First-principles data

r2SCAN with HSE06 band edges gives Mg on the Al site in CaAl4S7 [Pmn21] (Wyck. 4b, frac. coords. 0.25 0.84 0.73) a transition level above valence band (0/-1) of 1.29 eV and a transition level below conduction band (0/-1) of 3.23 eV.
r²SCAN predicts that calcium magnesium nitride(10-11) [P-3m1] (top layer Mg, then N) has an outer atoms move out from slab middle (Mg) of -0.14 Å.